{"compound": "Pb3Mn5V2O16", "space_group": "P-3m1, No. 164", "method": "r2SCAN+U", "nearest-neighbour bond length d(V–O) [Å]": 1.66, "nearest-neighbour bond length d(Mn–O) [Å]": 1.91, "nearest-neighbour bond length d(Pb–O) [Å]": 2.50}
{"compound": "HfIn2", "space_group": "Pnma, No. 62", "method": "r2SCAN", "dNN(In–In) [Å]": 2.94, "nearest-neighbour bond length d(Hf–In) [Å]": 2.99}
{"compound": "CaSiP2", "space_group": "I-42d, No. 122", "method": "r2SCAN", "nearest-neighbour bond length d(Si–P) [Å]": 2.24, "nearest-neighbour bond length d(Ca–P) [Å]": 2.90}
{"compound": "CsNa2AgCl4", "space_group": "Cmcm", "method": "r2SCAN+rVV10", "nearest-neighbour bond length d(Ag–Cl) [Å]": 2.52, "nearest-neighbour bond length d(Na–Cl) [Å]": 2.76, "nearest-neighbour bond length d(Cs–Cl) [Å]": 3.34}
{"compound": "SrCa2Zn2Ga2", "space_group": "R-3m, No. 166", "method": "r2SCAN", "nearest-neighbour bond length d(Zn–Ga) [Å]": 2.62, "nearest-neighbour bond length d(Ca–Ga) [Å]": 3.01, "nearest-neighbour bond length d(Sr–Zn) [Å]": 3.43}
{"compound": "Sr6NiIn2", "space_group": "P21/c, No. 14", "method": "r2SCAN", "nearest-neighbour bond length d(Sr–Ni) [Å]": 2.84, "nearest-neighbour bond length d(Sr–In) [Å]": 3.50}
{"compound": "Cs3AuSe2", "space_group": "R-3c, No. 167", "method": "r2SCAN+rVV10", "nearest-neighbour bond length d(Au–Se) [Å]": 2.43, "nearest-neighbour bond length d(Cs–Se) [Å]": 3.59}
{"compound": "Zr2Zn3Al", "space_group": "P63/mmc, No. 194", "method": "r2SCAN", "dNN(Zn–Zn) [Å]": 2.52, "nearest-neighbour bond length d(Zn–Al) [Å]": 2.63, "nearest-neighbour bond length d(Zr–Zn) [Å]": 3.04}